Computed values

monoclinic Hf₂IrGe [P2₁/m] by DFT (r2SCAN) → formation enthalpy -0.88 eV/atom